r2SCAN meta-GGA gives ordered Si0.4Ge0.6 (space group R3m) a volume of 22 Å³ per atom.
HISS gives Pt2AgIn4 (space group R-3m) a volume of 22 Å³ per atom.